Simulation summary

Σ11 (113)[11̄0] symmetric tilt grain boundary in L1₂ Al₃Sc with Mn at the Sc site, 0.9 solutes per nm² of boundary
functional: r²SCAN
nearest-neighbor Mn-Al distance (shortest): 2.64 Å
nearest-neighbor Mn-Sc distance (shortest): 2.93 Å
Bader charge of the Mn solute: -0.33 e
solute-induced expansion normal to the boundary (relative to the clean boundary): -0.05 Å
local magnetic moment on the Mn solute: 3.40 μB